Calculated properties

1. AsIn3NSb in P3m1, -0.8% biaxial strain in the (0001) plane: r2SCAN DOS near EF (about ±0.4 eV) 0.126 states/eV per atom, strain energy per atom 1.030 meV per atom, avg. in-plane stress (+ = tension) -0.818 GPa
2. Fe2Ni9Pt in P4/mmm: RPBE DOS near EF (about ±0.4 eV) 1.074 states/eV per atom, DOS spin polarization near EF -58.99 %, highest spin magnetic moment among all atomic sites 3.010 μB
3. HfTi2MoO8 in Cmmm: PBEsol DOS near EF (about ±0.4 eV) 0.330 states/eV per atom, DOS spin polarization near EF 55.99 %
4. HfNbO6Pb2 in P4/mmm, P4/mmm order with 67% unlike pairs: PBEsol DOS near EF (about ±0.4 eV) 0.399 states/eV per atom, energy relative to the Fm-3m ordering 4.065 meV per atom